{"formula": "Ag-Au-Sn compound AgAuSn₂", "sg": "Pnnm, no. 58", "xc": "rMS-RPBEl", "remark": "doubtful: it includes the strain energy of another functional's geometry", "excess enthalpy over a mechanical mixture of P63/mmc AuSn and P63/mmc AgSn [meV atom⁻¹]": -10.70}